DFT results

When a vacancy of Si in diamond cubic Si (space group Fd-3m) (charge +1, spin 1/2, about D2d symmetry, nucleus: Si with 4 Si at 2.35 to 2.39 Å, 3.9 Å from the atom with the most spin, mean of 8 alike) is calculated with PBEsol on HSE06 geometries (remark: the ground state is unsure; may not be the lowest state of this charge; not fully relaxed; not the lowest state that a search found; the isotropic part lacks core polarization), the isotropic ²⁹Si hyperfine parameter A_iso is -7.11 MHz and the ²⁹Si dipolar hyperfine coupling T (A∥ = a_iso + 2T) is -1.92 MHz.